reaction 1/2 [Cu(iPr-amd)]2(g) + 3 AlH3(N(CH3)3)(g) → CuAl2(s) + AlH2(iPr-amd)(g) + 3 N(CH3)3(g) + 7/2 H2(g), iPr-amd: N,N'-diisopropylacetamidinate by rev-vdW-DF2 (remark: this method missed its lab check, putting depositions too far uphill) -> reaction Gibbs energy at 200 °C with all gaseous species at partial pressures of 1 bar -4.23 eV, reaction Gibbs energy at 300 °C with all gaseous species at partial pressures of 1 bar -4.74 eV, reaction Gibbs energy at 400 °C with all gaseous species at partial pressures of 1 bar -5.25 eV